First-principles data

Compound; Symmetry; Theory; Calculated max. energy gap near E_F [eV]; Calculated energy of the lowest unoccupied state relative to the highest occupied state [eV]; lab value
BaAl2O4; P6322; DFT (LDA); 3.845; 3.845; BaAl2O4 (P63): band gap = 5.8 eV (approximate)